Simulation summary

| compound | space group | functional | electronic density of states near the Fermi level (within about 0.2 eV) [states/eV per atom] |
|---|---|---|---|
| tetragonal Ba<sub>2</sub>TiRuO<sub>6</sub> | P4/mmm | DFT (LDA) | 0.424 |